1. orthorhombic indium(III) tungstate, (100) face, 13.5-Å-thick slab: SCAN+rVV10 electron affinity (EA) 4.09 eV